Simulation summary

At the PBEsol level, InGa3P3As(11-20) surface in #160 (thickness t = 5.9 Å) shows an electron affinity of 4.93 eV.
At the PBEsol level, Fr2ThI6(10-10) surface in #164 (thickness t = 7.3 Å) shows an electron affinity of 2.37 eV.
At the PBEsol level, the (11-20) surface of MgCdTe2 in R3m (9.2 Å film) shows an electron affinity of 3.65 eV.
According to HSE06, SnTaO3(100) surface in #5 (thickness t = 7.7 Å) has an electron affinity of 4.95 eV.
At the HSE06 level, the (001) surface of BaSn2Te3 in C2/c (8.7 Å film) shows an electron affinity of 3.25 eV.
At the r²SCAN+rVV10 level, a two-dimensional (2D) nanosheet of Hf2Zr3S7Se3 in #8 (2L) shows an electron affinity of 5.21 eV.
According to HISS, a two-dimensional (2D) nanosheet of Mo3S2Se4 (remark: doubtful) has an electron affinity of 3.76 eV.
At the r2SCAN level, Pb2CdS2Se(010) surface in #1 (thickness t = 8.4 Å) shows an electron affinity of 3.57 eV.
At the HSE06 level, the (010) surface of ScPb2BiO6 in P21/c (5.8 Å film) shows an electron affinity of 3.00 eV.
According to HSE06, AlBP2(100) surface in #31 (thickness t = 5.2 Å) has an electron affinity of 4.68 eV.
According to r2SCAN, PdAgO2(100) surface in #12 (thickness t = 17.2 Å) has an electron affinity of 3.94 eV.
According to TASK, a (11-20)-oriented slab of MgHfAs2 (thickness ≈ 8 Å, indices referred to the ordered cell, P substituted for the outermost As) has an electron affinity of 3.62 eV.
At the PBEsol level, the (010) surface of Hg3STe2 in Cmc21 (7.7 Å film) shows an electron affinity of 4.39 eV.
According to HISS+SOC, a two-dimensional (2D) nanosheet of Y2OBr2 in #12 (2L) (remark: doubtful: this k-mesh is coarse for a metal) has an electron affinity of 4.03 eV.
At the BLYP level, brookite titanium(IV) oxide(010) surface (thickness t = 9.2 Å) shows an electron affinity of 5.02 eV. In the lab, TiO2 (rutile, P42/mnm) shows an electron affinity of 4 eV (single crystal, derived from Au barrier height, assuming effective mass 9 m0, Au Schottky barrier).
At the PBEsol level, Mg2Cd2S3Te(11-20) surface in #156 (thickness t = 6.3 Å) shows an electron affinity of 3.57 eV.
According to HISS, gallium orthotantalate(010) surface in #60 (thickness t = 17.4 Å) has an electron affinity of 3.33 eV.
At the PBEsol level, a two-dimensional (2D) nanosheet of ZrSn2Se6 shows an electron affinity of 5.82 eV.
According to PBEsol, YCuO3(100) surface in #62 (thickness t = 9.3 Å) has an electron affinity of 5.67 eV.
At the rVV10 level, a two-dimensional (2D) nanosheet of Te2Se in #160 (number of layers: 1) (remark: doubtful) shows an electron affinity of 5.18 eV.
At the HISS level, In2Ga3As2Sb3(100) surface in #44 (thickness t = 8.6 Å) shows an electron affinity of 3.93 eV.
According to r²SCAN+rVV10, KLiS(100) surface in #129 (thickness t = 8.5 Å) has an electron affinity of 1.30 eV.
According to r²SCAN+D3(BJ), BeCd2SeTe2(010) surface in #44 (thickness t = 8.5 Å) has an electron affinity of 3.60 eV.
At the N12 level, Cs2SiH6(110) surface in #225 (thickness t = 11.8 Å) shows an electron affinity of 1.66 eV.